{"formula": "WSi2", "sg": "I4/mmm", "case": "dissolved V, rich limits set by the pure elements or spontaneous vacancies, ignoring other compounds", "xc": "optB86b-vdW on r²SCAN geometries", "remark": "the same calculation in r2SCAN missed its lab check; may not be converged with the cell's size; this route is in doubt", "equilibrium activation energy for diffusion by the W vacancy mechanism, relative to its most stable site (W-rich limit) [eV]": 9.44, "equilibrium Ea for W-vacancy-assisted diffusion from the ground-state site, Si-rich [eV]": 8.52}